1. ZnSnO2 (C2/m): DFT (r2SCAN) r2SCAN Boltzmann-transport lattice thermal conductivity κl along the best-conducting direction at 300 K 3.32 W m-1 K-1
2. ZnAlAsSe (#160), temperature: 300: r²SCAN+rVV10 r2SCAN Boltzmann-transport lattice thermal conductivity κl along the best-conducting direction at 300 K 20.32 W m-1 K-1, isotope-pure κph at T = 300 K, averaged over directions (BTE, r2SCAN) 20.16 W m-1 K-1, fractional four-phonon contribution to the inverse lifetime of heat-carrying phonons at 300 K from Boltzmann transport theory at the r2SCAN level 13.5 %, phonon mean free path at 50% cumulative lattice thermal conductivity at 300 K (BTE, r2SCAN) 91.8 nm, r2SCAN phonon thermal conductivity in the a direction at 300 K from Boltzmann transport theory 20.32 W m-1 K-1, b-axis lattice thermal conductivity at 300 K from the Boltzmann transport equation with r2SCAN 20.32 W m-1 K-1
3. WMoS4 (#187), temperature: 300: r²SCAN+rVV10 r2SCAN Boltzmann-transport lattice thermal conductivity κl along the best-conducting direction at 300 K 144.58 W m-1 K-1, isotope-pure κph at T = 300 K, averaged over directions (BTE, r2SCAN) 123.88 W m-1 K-1, fractional four-phonon contribution to the inverse lifetime of heat-carrying phonons at 300 K from Boltzmann transport theory at the r2SCAN level 3.2 %, phonon mean free path at 50% cumulative lattice thermal conductivity at 300 K (BTE, r2SCAN) 276.8 nm, r2SCAN phonon thermal conductivity in the a direction at 300 K from Boltzmann transport theory 144.58 W m-1 K-1, b-axis lattice thermal conductivity at 300 K from the Boltzmann transport equation with r2SCAN 144.58 W m-1 K-1
4. HgSe4 (#152), temperature: 300: r²SCAN+rVV10 r2SCAN Boltzmann-transport lattice thermal conductivity κl along the best-conducting direction at 300 K 0.86 W m-1 K-1, isotope-pure κph at T = 300 K, averaged over directions (BTE, r2SCAN) 0.68 W m-1 K-1, fractional four-phonon contribution to the inverse lifetime of heat-carrying phonons at 300 K from Boltzmann transport theory at the r2SCAN level 10.9 %, phonon mean free path at 50% cumulative lattice thermal conductivity at 300 K (BTE, r2SCAN) 19.2 nm, r2SCAN phonon thermal conductivity in the a direction at 300 K from Boltzmann transport theory 0.58 W m-1 K-1, b-axis lattice thermal conductivity at 300 K from the Boltzmann transport equation with r2SCAN 0.58 W m-1 K-1
5. GaAl3As4 (#215), temperature: 300: DFT (r2SCAN) r2SCAN Boltzmann-transport lattice thermal conductivity κl along the best-conducting direction at 300 K 48.66 W m-1 K-1, isotope-pure κph at T = 300 K, averaged over directions (BTE, r2SCAN) 49.46 W m-1 K-1, fractional four-phonon contribution to the inverse lifetime of heat-carrying phonons at 300 K from Boltzmann transport theory at the r2SCAN level 11.1 %, phonon mean free path at 50% cumulative lattice thermal conductivity at 300 K (BTE, r2SCAN) 296.0 nm, r2SCAN phonon thermal conductivity in the a direction at 300 K from Boltzmann transport theory 48.66 W m-1 K-1, b-axis lattice thermal conductivity at 300 K from the Boltzmann transport equation with r2SCAN 48.66 W m-1 K-1
6. KBaP (#62), temperature: 300: r²SCAN+rVV10 r2SCAN Boltzmann-transport lattice thermal conductivity κl along the best-conducting direction at 300 K 1.17 W m-1 K-1, isotope-pure κph at T = 300 K, averaged over directions (BTE, r2SCAN) 1.15 W m-1 K-1, fractional four-phonon contribution to the inverse lifetime of heat-carrying phonons at 300 K from Boltzmann transport theory at the r2SCAN level 13.7 %, phonon mean free path at 50% cumulative lattice thermal conductivity at 300 K (BTE, r2SCAN) 13.1 nm, r2SCAN phonon thermal conductivity in the a direction at 300 K from Boltzmann transport theory 1.15 W m-1 K-1, b-axis lattice thermal conductivity at 300 K from the Boltzmann transport equation with r2SCAN 1.13 W m-1 K-1
7. LiZr2RhIrCuSn2 (#160): r²SCAN+rVV10 r2SCAN Boltzmann-transport lattice thermal conductivity κl along the best-conducting direction at 300 K 1.15 W m-1 K-1
8. Ba3TeO6 (I41/a), temperature: 300: r²SCAN+rVV10 r2SCAN Boltzmann-transport lattice thermal conductivity κl along the best-conducting direction at 300 K 1.00 W m-1 K-1, isotope-pure κph at T = 300 K, averaged over directions (BTE, r2SCAN) 0.94 W m-1 K-1, fractional four-phonon contribution to the inverse lifetime of heat-carrying phonons at 300 K from Boltzmann transport theory at the r2SCAN level 13.2 %, phonon mean free path at 50% cumulative lattice thermal conductivity at 300 K (BTE, r2SCAN) 18.3 nm, r2SCAN phonon thermal conductivity in the a direction at 300 K from Boltzmann transport theory 1.00 W m-1 K-1, b-axis lattice thermal conductivity at 300 K from the Boltzmann transport equation with r2SCAN 1.00 W m-1 K-1